Computed values

PBEsol+DMFT at 600 K with a fixed double counting run on Co2PtZn2 (space group I4/mmm), double counting: fixed, kelvin: 600 finished: percentage of magnetic-ion-derived states at the poorer edge of the DMFT gap E_g, reported as 0 if E_g is zero or set by a wide band = 0.0 %
r²SCAN+rVV10 run on Li2NiFe2O5 (space group I4/mmm) finished: maximum local magnetic moment = 3.61 μ_B, magnitude of the spin polarisation of the Fermi-level density of states = 93 %, energetic preference for ferromagnetism over the lowest-lying alternative ordering = -36 meV per magnetic atom